First-principles data

PBEsol gives Rb$_{2}$CaCl$_{2}$I$_{2}$ (I4/mmm, no. 139) ((001) biaxial strain, ε = +2%) a volume of 38 Å³ per atom.
r2SCAN predicts that Ti$_{4}$Fe (I4/m, no. 87) (under 6 GPa pressure) has a volume of 15 Å³ per atom.